Computed values

[DFT (PBEsol)] PbSi in Fm-3m, No. 225 (remark: doubtful: it includes the strain energy of another functional's geometry): ΔE (vs. I-4m2 phase) = -11.78 meV atom⁻¹
[DFT (r2SCAN)] zincblende SiGe in F-43m, No. 216 (remark: doubtful: it includes the strain energy of another functional's geometry): ΔE (vs. I-4m2 phase) = -429.4 meV atom⁻¹
[PET-OMat-S (machine-learned potential)] SiSn in Pm-3m: ΔE (vs. I-4m2 phase) = 107.6 meV atom⁻¹
[PET-OMat-S (machine-learned potential)] SnGe in P63/mmc, No. 194: ΔE (vs. I-4m2 phase) = 24.60 meV atom⁻¹
[DFT (LDA)] GeSb2Se4 in R3m, No. 160 (remark: doubtful: it includes the strain energy of another functional's geometry): ΔE (vs. I-4m2 phase) = -97.16 meV atom⁻¹
[rigid-ion Morse (force field)] stishovite (SiO2) in P42/mnm: ΔE (vs. I-4m2 phase) = -7.68 meV atom⁻¹